Computed values

Compound, System, Method, Remark, Result
reaction Rh(acac)(cod)* → Rh(cyclo[CH2CH2CHCHCH2CHCHCH])(acac)* + H* on Rh(211) precovered with 5.6 Al per nm², "1.78 nm² cell, acac: acetylacetonate, cod: 1,5-cyclooctadiene", RPBE//rev-vdW-DF2, it may split as it lands, "forward barrier Ea,fwd, referenced to the adsorbed reactant 1.80 eV"
CHCHCHC(ads) → CCHCHC(ads) + H(ads) on the Ir(100) surface, -, optB88-vdW//rev-vdW-DF2, the same calculation in rev-vdW-DF2 missed its lab check, "forward barrier Ea,fwd, referenced to the adsorbed reactant 0.61 eV"
reaction cod* → cyclo[CCH2CH2CHCHCH2CH2CH]* + H* on Al/Cu-terminated θ-CuAl2(101), "cod: 1,5-cyclooctadiene", optB88-vdW//rev-vdW-DF2, the same calculation in rev-vdW-DF2 missed its lab check, "forward barrier Ea,fwd, referenced to the adsorbed reactant 1.13 eV; transition-state energy referenced to the vapor-phase reactant 0.36 eV"